Calculated properties

dissociative electron attachment to gas-phase HfCl₃(OAc) yielding HfCl₂(OAc)⁻ + Cl / CCSD(T)//ωB97X-D3(BJ) (remark: not checked against measurements) / thermochemical threshold energy at 0 K 3.96 eV
gas-phase dissociative ionization e⁻ + SnH3(hmds) → SnH2(hmds) + H⁺ + 2 e⁻, hmds: bis(trimethylsilyl)amido / B2GP-PLYP-D3(BJ)//ωB97X-D3(BJ) (remark: not checked against measurements) / thermochemical threshold energy at 0 K 16.63 eV
gas-phase dissociative ionization e⁻ + AsMe2(tBu) → AsMe2⁺ + tBu + 2 e⁻ / CCSD(T)//ωB97X-D3(BJ) (remark: not checked against measurements) / thermochemical threshold energy at 0 K 10.39 eV
the gas-phase ion-pair formation e⁻ + HfCl(NMe2)3 → HfCl(NMe2)2⁻ + NMe2⁺ (rearranged) + e⁻ / r²SCAN-D4//ωB97X-D3(BJ) (remark: not checked against measurements) / thermochemical threshold energy at 0 K 9.65 eV
gas-phase dissociative ionization e⁻ + Cu(nacnac)(N2) → Cu(nacnac)⁺ + N2 + 2 e⁻, nacnac: N,N'-dimethyl-2,4-pentanediiminato / PBE0-D3(BJ)//ωB97X-D3(BJ) (remark: not checked against measurements) / thermochemical threshold energy at 0 K 7.25 eV
the gas-phase dissociative ionization e⁻ + SeH(NiPr2) → Se(NiPr2)⁺ + H + 2 e⁻ / B2GP-PLYP-D3(BJ)//ωB97X-D3(BJ) (remark: not checked against measurements) / thermochemical threshold energy at 0 K 9.68 eV
gas-phase dissociative ionization e⁻ + Co(acac)(C2H4) → Co(acac)⁺ + C2H4 + 2 e⁻, acac: acetylacetonato / B2GP-PLYP-D3(BJ)//ωB97X-D3(BJ) (remark: not checked against measurements; spin-contaminated) / thermochemical threshold energy at 0 K 7.92 eV
NiPr₂⁺ (rearranged structure) + ScCl₂⁻ ion-pair channel of electron collisions with ScCl₂(NiPr₂) in the gas phase / ωB97M-V//ωB97X-D3(BJ) (remark: not checked against measurements) / thermochemical threshold energy at 0 K 6.97 eV